GFN1-xTB (tight binding) run on Ti3MoCN3 (#38), -1% biaxial strain in the (001) plane finished: strain energy per atom = 1.578 meV atom⁻¹, mean biaxial stress (tension positive) = -3.414 GPa
PBEsol run on ordered Zr0.75Hf0.25O2 (#115), +3% biaxial strain in the (110) plane finished: strain energy per atom = 23.45 meV atom⁻¹, mean biaxial stress (tension positive) = 10.62 GPa
PBE run on HfPtSSe3, sheet, +2% biaxial strain in its plane finished: strain energy per atom = 7.567 meV atom⁻¹, average in-plane stress (tensile positive) = 1.527 N/m
PW91 run on InN, +1% biaxial strain in the (11-20) plane, other dimensions held finished: strain energy per atom = 2.572 meV atom⁻¹, mean biaxial stress (tension positive) = 2.457 GPa